Relaxed structures from a DFT study of the Zn vacancy at the Zn core of the 30° Shockley partial in ZnSe (F-43m)

They can include metastable forms and reference structures, such as a clean host or a free molecule. Learned potentials proposed many of the starting structures, and made any amorphous part.

The defect in the perfect supercell (Se288Zn287), relaxed in r2SCAN:
575
Lattice="20.8208 -19.63 0 20.8208 19.63 0 0 0 16.0279" pbc="T T T"
Zn 20.822 -19.625 0.004
Se 20.828 -17.17 0
Se 16.2 -13.896 0.001
Se 11.568 -10.63 0.002
Zn 13.883 -9.814 -0.002
Zn 9.254 -6.545 0.001
Se 9.254 -4.092 -0.001
Se 37.016 -4.083 0.015
Zn 4.625 -3.269 0.002
Se 4.628 -0.815 -0.001
Se 32.394 -0.803 0.012
Se 39.334 -0.812 0.007
Zn 34.703 0.015 0.004
Se 20.821 2.457 -0.002
Se 34.706 2.469 0.006
Zn 23.134 3.274 -0.001
Zn 30.079 3.275 0.004
Zn 37.019 3.28 0.003
Se 23.132 5.728 0.005
Se 30.075 5.729 0.004
Zn 25.447 6.544 0.004
Zn 32.39 6.546 0.002
Zn 18.497 6.551 0.004
Se 18.488 9.005 0.003
Se 25.445 8.998 0.007
Zn 20.805 9.812 0.008
Zn 27.759 9.815 0.005
Zn 13.908 9.935 0.044
Se 20.827 12.267 0.028
Se 27.759 12.269 0.004
Zn 23.138 13.09 0.011
Se 23.133 15.543 0.005
Zn 18.493 16.362 0.015
Zn 16.079 13.086 0.088
Zn 29.906 -6.338 0.4
Zn 10.421 9.784 1.937
Zn 19.667 -16.355 2.003
Se 19.671 -13.9 2
Se 26.609 -13.904 1.993
Zn 15.04 -13.083 2.004
Zn 21.984 -13.083 1.996
Se 15.041 -10.629 2.002
Se 21.99 -10.628 1.991
Se 28.927 -10.64 1.991
Zn 10.411 -9.815 2.006
Zn 17.355 -9.814 1.997
Zn 24.305 -9.816 1.985
Se 10.412 -7.361 2.005
Se 17.357 -7.36 1.995
Se 24.298 -7.359 1.983
Se 31.305 -7.378 2.003
Zn 12.726 -6.545 2.002
Zn 19.668 -6.539 1.99
Zn 26.6 -6.538 1.988
Zn 33.678 -6.546 1.958
Se 5.783 -4.089 2.005
Se 12.727 -4.092 2
Se 19.668 -4.086 1.994
Se 26.62 -4.085 1.986
Se 33.554 -4.085 2.015
Zn 8.097 -3.272 2.002
Zn 15.041 -3.276 1.998
Zn 21.98 -3.266 1.992
Zn 35.86 -3.268 2.01
Zn 28.928 -3.234 1.997
Se 1.16 -0.815 2.007
Se 8.098 -0.817 1.999
Se 15.042 -0.823 1.996
Se 21.98 -0.814 1.997
Se 28.922 -0.795 2.002
Se 35.86 -0.809 2.01
Zn 3.472 0.002 2.003
Zn 10.412 0 1.996
Zn 17.353 0.003 1.997
Zn 24.294 0.005 1.997
Zn 31.246 0.009 2.01
Zn 38.17 0.004 2.008
Se 3.474 2.457 2
Se 10.412 2.454 1.992
Se 17.35 2.457 1.997
Se 24.292 2.457 2.002
Se 31.233 2.463 2.01
Se 38.176 2.46 2.006
Zn 5.787 3.272 1.997
Zn 12.725 3.274 1.989
Zn 19.663 3.276 2.002
Zn 26.607 3.273 2.001
Zn 33.547 3.279 2.009
Se 12.726 5.726 1.978
Se 19.659 5.731 2.006
Se 26.604 5.727 2.007
Se 33.547 5.733 2.007
Zn 8.104 6.533 1.988
Zn 15.039 6.548 2.003
Zn 21.973 6.545 2.009
Zn 28.918 6.545 2.008
Se 15.041 8.992 2.016
Se 21.969 8.999 2.012
Se 28.916 8.999 2.009
Zn 17.341 9.825 2.022
Zn 24.284 9.815 2.01
Se 17.358 12.274 2.033
Se 24.29 12.27 2.015
Zn 19.659 13.094 2.028
Zn 26.604 13.087 2.009
Se 19.666 15.546 2.014
Zn 21.977 16.362 2.01
Se 20.823 -17.175 4.007
Zn 23.135 -16.358 4.004
Se 16.196 -13.903 4.007
Se 23.137 -13.903 4
Zn 18.509 -13.086 4.003
Zn 25.451 -13.088 3.997
Se 11.569 -10.631 4.009
Se 18.512 -10.632 4
Se 25.452 -10.633 3.992
Zn 13.883 -9.815 4.006
Zn 20.825 -9.814 3.994
Zn 27.763 -9.813 3.989
Se 13.886 -7.361 4.005
Se 20.822 -7.36 3.993
Se 27.773 -7.358 3.978
Zn 9.254 -6.544 4.008
Zn 16.201 -6.546 4.002
Zn 23.13 -6.539 3.986
Zn 30.096 -6.543 3.981
Se 9.254 -4.09 4.005
Se 16.201 -4.093 4
Se 23.139 -4.087 3.993
Se 30.081 -4.088 3.988
Se 37.017 -4.09 4.02
Zn 4.626 -3.271 4.009
Zn 11.568 -3.274 4.002
Zn 18.512 -3.269 4
Zn 25.453 -3.267 3.991
Zn 32.404 -3.275 4.006
Se 4.628 -0.818 4.007
Se 11.569 -0.821 3.999
Se 18.51 -0.815 4.001
Se 25.45 -0.815 3.999
Se 32.39 -0.818 4.016
Se 39.328 -0.815 4.012
Zn -0.001 0.001 4.009
Zn 6.941 -0.001 4.003
Zn 13.883 -0.004 3.997
Zn 20.823 0.003 4.002
Zn 27.761 0.011 4.007
Zn 34.703 0.003 4.01
Se 13.883 2.449 3.99
Se 6.942 2.453 4
Se 20.82 2.457 4.006
Se 27.761 2.462 4.009
Se 34.702 2.458 4.012
Zn 9.257 3.268 3.997
Zn 16.195 3.273 4.003
Zn 23.134 3.273 4.008
Zn 30.078 3.275 4.014
Zn 37.015 3.273 4.008
Se 9.26 5.722 3.993
Se 16.193 5.725 4.009
Se 23.131 5.728 4.012
Se 30.075 5.729 4.012
Zn 11.575 6.543 3.981
Zn 18.504 6.547 4.013
Zn 25.446 6.543 4.011
Zn 32.389 6.546 4.011
Se 11.574 8.996 3.962
Se 18.504 9 4.024
Se 25.442 8.998 4.014
Zn 13.891 9.824 4.009
Zn 20.816 9.817 4.02
Zn 27.757 9.815 4.011
Se 20.819 12.271 4.029
Se 27.76 12.269 4.012
Zn 16.195 13.083 4.032
Zn 23.131 13.089 4.019
Se 23.134 15.542 4.014
Zn 18.504 16.36 4.015
Se 13.884 12.273 4.053
Zn 19.661 -16.36 6.009
Se 19.663 -13.906 6.007
Se 26.604 -13.909 6
Zn 15.039 -13.087 6.011
Zn 21.975 -13.089 6.003
Se 15.042 -10.633 6.009
Se 21.974 -10.635 5.999
Se 28.917 -10.638 5.987
Zn 10.41 -9.815 6.012
Zn 17.356 -9.816 6.006
Zn 24.284 -9.818 5.992
Se 10.412 -7.361 6.011
Se 17.359 -7.362 6.006
Se 24.278 -7.364 5.987
Se 31.24 -7.372 5.963
Zn 12.727 -6.546 6.008
Zn 19.673 -6.543 6.005
Zn 26.581 -6.538 5.97
Se 5.781 -4.091 6.013
Se 12.726 -4.092 6.005
Se 19.671 -4.089 6.003
Se 26.606 -4.087 5.992
Se 33.541 -4.09 6.029
Zn 8.096 -3.275 6.009
Zn 15.041 -3.277 6.002
Zn 21.985 -3.272 6.002
Zn 28.92 -3.262 5.99
Zn 35.851 -3.269 6.01
Se 1.155 -0.818 6.014
Se 8.097 -0.821 6.006
Se 15.043 -0.825 5.997
Se 21.981 -0.818 6.005
Se 28.919 -0.812 6.004
Se 35.855 -0.816 6.018
Zn 3.468 -0.002 6.01
Zn 10.412 -0.007 6.003
Zn 17.352 0.004 6.006
Zn 24.295 -0.001 6.007
Zn 31.238 -0.003 6.018
Zn 38.167 -0.001 6.013
Se 10.412 2.446 6
Se 3.47 2.452 6.007
Se 17.349 2.459 6.01
Se 24.291 2.453 6.01
Se 31.233 2.453 6.016
Se 38.17 2.454 6.013
Zn 5.783 3.267 6.003
Zn 12.726 3.261 5.992
Zn 19.663 3.275 6.01
Zn 26.605 3.273 6.015
Zn 33.546 3.271 6.016
Se 12.728 5.713 5.982
Se 19.659 5.73 6.019
Se 26.603 5.727 6.015
Se 33.546 5.726 6.014
Zn 8.097 6.537 5.993
Zn 15.036 6.545 6.011
Zn 21.974 6.544 6.017
Zn 28.917 6.545 6.015
Se 15.03 9 6.027
Se 21.97 8.998 6.026
Se 28.916 8.999 6.014
Zn 10.412 9.803 5.961
Zn 17.341 9.816 6.024
Zn 24.285 9.814 6.02
Se 24.288 12.268 6.022
Zn 19.653 13.09 6.027
Zn 26.602 13.085 6.016
Se 19.661 15.542 6.022
Zn 21.975 16.358 6.016
Zn 33.554 -6.54 6.057
Se 17.339 12.27 6.051
Zn 30.002 -6.524 7.886
Se 20.817 -17.178 8.013
Zn 23.13 -16.363 8.01
Se 16.196 -13.905 8.015
Se 23.129 -13.909 8.006
Zn 18.509 -13.088 8.012
Zn 25.441 -13.094 8.001
Se 11.569 -10.632 8.015
Se 18.513 -10.633 8.011
Se 25.434 -10.641 7.994
Zn 13.883 -9.816 8.013
Zn 20.826 -9.815 8.008
Zn 27.744 -9.824 7.981
Se 13.885 -7.362 8.011
Se 20.834 -7.36 8.009
Se 27.716 -7.37 7.971
Zn 9.253 -6.546 8.015
Zn 16.199 -6.546 8.009
Zn 23.151 -6.544 8.01
Se 9.253 -4.093 8.012
Se 16.199 -4.092 8.007
Se 23.143 -4.091 8.006
Se 30.067 -4.084 7.991
Se 37.008 -4.081 8.021
Zn 4.623 -3.275 8.017
Zn 11.568 -3.278 8.009
Zn 18.511 -3.271 8.006
Zn 25.459 -3.276 8.006
Zn 32.395 -3.288 8.046
Se 4.624 -0.822 8.013
Se 11.569 -0.826 8.006
Se 18.509 -0.817 8.008
Se 25.452 -0.821 8.009
Se 32.387 -0.828 8.023
Se 39.323 -0.818 8.02
Zn 6.938 -0.007 8.01
Zn 13.885 -0.015 8.001
Zn 20.823 0 8.008
Zn 27.767 -0.006 8.016
Zn 34.697 -0.005 8.026
Se 6.938 2.446 8.007
Se 13.889 2.436 7.99
Se 20.821 2.454 8.012
Se 27.763 2.45 8.016
Se 34.701 2.451 8.02
Zn 9.254 3.258 8.004
Zn 16.192 3.283 8.014
Zn 23.135 3.271 8.014
Zn 30.076 3.273 8.018
Zn 37.013 3.27 8.017
Se 9.251 5.712 7.996
Se 16.183 5.742 8.027
Se 23.133 5.725 8.019
Se 30.074 5.727 8.017
Zn 11.568 6.518 7.984
Zn 18.499 6.547 8.021
Zn 25.447 6.542 8.019
Zn 32.389 6.544 8.017
Se 11.569 8.968 7.956
Se 18.487 9.004 8.04
Se 25.445 8.996 8.021
Zn 13.871 9.817 8.025
Zn 20.808 9.81 8.03
Zn 27.76 9.814 8.019
Se 20.814 12.266 8.029
Se 27.759 12.268 8.019
Zn 16.153 13.11 8.026
Zn 23.132 13.086 8.025
Se 23.128 15.539 8.022
Zn 18.504 16.361 8.022
Zn 20.816 19.628 8.016
Se 13.851 12.271 8.106
Se 31.128 -7.424 9.832
Zn 10.374 9.759 9.936
Zn 19.661 -16.36 10.018
Se 19.667 -13.905 10.016
Se 26.591 -13.919 10.004
Zn 15.039 -13.086 10.018
Zn 21.98 -13.086 10.013
Se 28.882 -10.662 9.983
Se 15.041 -10.632 10.016
Se 21.986 -10.631 10.011
Zn 10.411 -9.816 10.019
Zn 17.355 -9.815 10.014
Zn 24.3 -9.814 10.007
Se 10.412 -7.362 10.018
Se 17.358 -7.361 10.012
Se 24.319 -7.36 10.014
Zn 12.726 -6.546 10.015
Zn 19.672 -6.542 10.01
Zn 26.643 -6.545 10.02
Se 5.78 -4.093 10.02
Se 12.726 -4.093 10.013
Se 19.669 -4.089 10.009
Se 26.62 -4.093 10.01
Zn 8.095 -3.278 10.016
Zn 15.04 -3.276 10.01
Zn 21.982 -3.271 10.007
Zn 28.944 -3.288 10.028
Zn 35.814 -3.293 10.006
Se 1.151 -0.822 10.02
Se 8.094 -0.826 10.014
Se 15.04 -0.824 10.009
Se 21.981 -0.817 10.011
Se 28.924 -0.829 10.016
Se 35.847 -0.832 10.03
Zn 3.465 -0.007 10.016
Zn 10.409 -0.013 10.01
Zn 17.351 0.002 10.01
Zn 24.295 0 10.012
Zn 31.235 0 10.024
Zn 38.157 -0.005 10.022
Se 3.463 2.447 10.013
Se 10.409 2.438 10.007
Se 17.349 2.457 10.014
Se 24.292 2.454 10.017
Se 31.231 2.456 10.019
Se 38.169 2.451 10.021
Zn 12.733 3.232 9.993
Zn 5.776 3.259 10.008
Zn 19.663 3.271 10.015
Zn 26.608 3.27 10.019
Zn 33.545 3.272 10.022
Se 12.735 5.679 9.973
Se 19.661 5.725 10.021
Se 26.605 5.724 10.022
Se 33.546 5.727 10.02
Zn 8.084 6.517 9.996
Zn 21.976 6.541 10.023
Zn 28.919 6.543 10.021
Zn 15.021 6.572 10.033
Se 21.973 8.996 10.029
Se 28.917 8.997 10.022
Zn 24.288 9.813 10.025
Se 17.323 12.263 10.037
Se 24.285 12.267 10.028
Zn 19.67 13.087 10.026
Zn 26.601 13.084 10.023
Se 19.65 15.54 10.034
Zn 21.97 16.355 10.025
Zn 33.392 -6.59 10.077
Se 33.516 -4.124 10.056
Se 14.989 9.043 10.072
Zn 17.324 9.787 10.055
Zn 30.203 -6.589 11.911
Se 11.506 8.818 11.897
Se 20.825 -17.17 12.021
Zn 23.138 -16.354 12.018
Se 16.199 -13.9 12.021
Se 23.142 -13.899 12.016
Zn 18.512 -13.084 12.019
Zn 25.456 -13.084 12.012
Se 11.569 -10.631 12.022
Se 18.516 -10.63 12.017
Se 25.467 -10.627 12.009
Zn 13.883 -9.815 12.02
Zn 20.829 -9.812 12.014
Zn 27.78 -9.811 12.003
Se 13.884 -7.361 12.018
Se 20.834 -7.358 12.013
Se 27.85 -7.356 12.019
Zn 9.253 -6.546 12.021
Zn 16.199 -6.544 12.015
Zn 23.148 -6.541 12.008
Se 9.253 -4.093 12.02
Se 16.198 -4.091 12.014
Se 23.14 -4.088 12.011
Se 30.119 -4.123 12.007
Zn 4.621 -3.278 12.024
Zn 11.568 -3.278 12.017
Zn 18.51 -3.269 12.012
Zn 25.451 -3.266 12.001
Se 4.619 -0.825 12.021
Se 11.568 -0.825 12.015
Se 18.509 -0.816 12.014
Se 25.454 -0.815 12.015
Se 32.388 -0.806 12.022
Se 39.329 -0.798 12.029
Zn 0.005 0.007 12.025
Zn 6.933 -0.016 12.018
Zn 13.883 -0.01 12.013
Zn 20.822 0.002 12.014
Zn 27.773 -0.003 12.018
Zn 34.697 0.003 12.039
Se 6.925 2.435 12.014
Se 13.882 2.442 12.01
Se 20.821 2.455 12.019
Se 27.765 2.452 12.022
Se 34.705 2.46 12.025
Zn 9.238 3.232 12.012
Zn 16.189 3.277 12.016
Zn 23.135 3.271 12.02
Zn 30.078 3.273 12.024
Zn 37.016 3.275 12.025
Se 9.221 5.679 12.003
Se 16.185 5.733 12.023
Se 23.133 5.725 12.026
Se 30.075 5.727 12.024
Zn 11.552 6.396 11.981
Zn 18.502 6.533 12.025
Zn 25.448 6.542 12.025
Zn 32.39 6.545 12.023
Se 18.506 8.99 12.036
Se 25.445 8.996 12.028
Zn 20.82 9.814 12.033
Zn 27.76 9.813 12.025
Se 20.807 12.269 12.04
Se 27.759 12.267 12.025
Zn 23.127 13.085 12.031
Se 23.127 15.538 12.028
Zn 18.506 16.392 12.037
Se 36.984 -4.023 12.056
Zn 32.455 -3.263 12.137
Zn 13.717 9.802 12.055
Zn 16.654 13.289 12.095
Se 13.161 12.21 12.349
Se 31.87 -7.422 13.56
Zn 10.524 9.798 13.883
Zn 19.669 -16.351 14.026
Se 19.673 -13.897 14.022
Se 26.627 -13.886 14.014
Zn 15.04 -13.084 14.025
Zn 21.986 -13.08 14.019
Se 15.042 -10.63 14.023
Se 21.993 -10.625 14.017
Se 28.99 -10.586 13.995
Zn 10.411 -9.815 14.026
Zn 17.356 -9.813 14.02
Zn 24.307 -9.811 14.008
Se 10.411 -7.362 14.025
Se 17.358 -7.359 14.018
Se 24.322 -7.355 14.008
Zn 12.725 -6.545 14.022
Zn 19.671 -6.54 14.014
Zn 26.63 -6.518 13.971
Se 33.553 -4.204 14.039
Se 5.781 -4.092 14.027
Se 12.726 -4.092 14.021
Se 19.669 -4.086 14.016
Se 26.609 -4.078 14.009
Zn 8.096 -3.277 14.024
Zn 15.04 -3.275 14.018
Zn 21.981 -3.267 14.013
Zn 28.926 -3.288 13.969
Se 1.158 -0.815 14.028
Se 8.096 -0.823 14.021
Se 15.04 -0.823 14.017
Se 21.98 -0.814 14.018
Se 28.932 -0.829 14.017
Se 35.865 -0.802 14.036
Zn 3.471 0.005 14.025
Zn 10.411 -0.01 14.02
Zn 17.351 0.003 14.017
Zn 24.294 0.002 14.017
Zn 31.249 0.003 14.03
Zn 38.169 0.011 14.04
Se 10.411 2.442 14.016
Se 3.477 2.462 14.021
Se 17.349 2.457 14.018
Se 24.293 2.456 14.024
Se 31.233 2.46 14.029
Se 38.178 2.465 14.028
Zn 5.791 3.284 14.019
Zn 12.728 3.254 14.019
Zn 19.663 3.273 14.023
Zn 26.608 3.272 14.024
Zn 33.547 3.276 14.028
Se 12.725 5.702 14.011
Se 19.66 5.727 14.03
Se 26.604 5.726 14.028
Se 33.547 5.731 14.027
Zn 21.974 6.543 14.029
Zn 28.919 6.544 14.028
Zn 8.124 6.572 14.009
Zn 15.024 6.573 14.02
Se 14.989 9.022 14.024
Se 21.973 8.998 14.036
Se 28.917 8.998 14.029
Zn 17.309 9.788 14.017
Zn 24.288 9.814 14.032
Se 24.287 12.268 14.032
Zn 26.602 13.085 14.028
Se 19.657 15.542 14.035
Zn 21.972 16.361 14.031
Zn 35.738 -3.262 14.101
Se 17.348 12.256 14.112
Zn 19.675 13.086 14.066
Zn 23.14 -16.352 16.025
Se 23.146 -13.896 16.021
Zn 18.514 -13.081 16.025
Zn 25.46 -13.08 16.015
Se 18.517 -10.627 16.023
Se 25.477 -10.621 16.008
Zn 20.83 -9.81 16.018
Zn 27.805 -9.84 16.006
Se 13.884 -7.361 16.025
Se 20.834 -7.355 16.015
Se 27.785 -7.364 15.99
Zn 16.197 -6.544 16.021
Zn 23.147 -6.536 16.005
Se 16.198 -4.091 16.021
Se 23.141 -4.084 16.016
Se 30.117 -4.017 16.006
Zn 11.569 -3.276 16.025
Zn 18.51 -3.268 16.019
Zn 25.453 -3.264 16.018
Zn 32.515 -3.262 15.962
Se 11.569 -0.823 16.023
Se 18.509 -0.815 16.02
Se 25.453 -0.813 16.021
Zn 6.942 0.002 16.023
Zn 13.884 -0.008 16.022
Zn 20.822 0.004 16.021
Zn 27.771 -0.001 16.013
Se 13.885 2.444 16.021
Se 6.944 2.458 16.02
Se 27.765 2.454 16.026
Zn 9.258 3.276 16.015
Zn 16.193 3.279 16.02
Se 9.264 5.732 16.011
Se 16.186 5.733 16.019
Zn 11.576 6.569 16.002
Se 11.594 9.017 15.967
Se 13.833 12.32 15.955
